Simulation summary

Formula; Space group; Case; Method; Result
orthorhombic RuSi₂Ti₂; No. 71; +0.8% biaxial strain parallel to (001); DFT-PBEsol; "density of states within about 0.2 eV of the Fermi level 0.684 states/eV per atom; energy relative to the unstrained cell 2.623 meV/atom; mean in-plane stress, positive in tension 3.498 GPa"
trigonal Ca₃Ga₃Ge₂O₁₄Sb; No. 150; keeping the Sr₃Ga₃Ge₂SbO₁₄ lattice; TPSS; calculated band gap 3.2 eV